{"formula": "Ca3NF3", "sg": "P21/m", "xc": "PBEsol+D3", "formation energy per atom [eV atom⁻¹]": -3.14}
{"formula": "CsSrCO3F", "sg": "P-6m2", "xc": "SevenNet-l3i5 (machine-learned potential)", "bulk elastic modulus [GPa]": 43}